DFT results

1. non-crystalline InGaZnO₄ formed by cooling at 270 kelvin per picosecond, O atom (bonded to 2 In, 1 Ga and 1 Zn; 3.39 Å from the defect) at interstitial H (charge -1; as a hydroxyl; nearest metals Zn at 2.4 Å, Ga at 2.4 Å, Ga at 2.5 Å, In at 2.7 Å and Zn at 2.7 Å): LAK on r2SCAN geometries (remark: such values missed their lab check; a learned potential made the glass; the structure isn't a minimum in HSE06; it may ionize in a larger cell; metals trap two of the electrons, and in HSE06 such forms are almost never as stable as charge +1) nuclear quadrupole coupling constant C_Q of ¹⁷O -2.43 MHz